Simulation summary

crystal  system  theory  remark  isotropic component of the ⁹¹Zr hyperfine tensor [MHz]
monoclinic ZrO₂  scandium-yttrium pair (Sc_Zr–Y_Zr), charge -1, spin 1/2, about C1 symmetry, nucleus: Zr with 7 O at 2.06 to 2.19 Å, 2.18 Å from the atom with the most spin  PBEsol on HSE06 geometries  this charge is never the stable one; the isotropic part is numerically unsure by about 3 MHz; the isotropic part lacks core polarization  7.71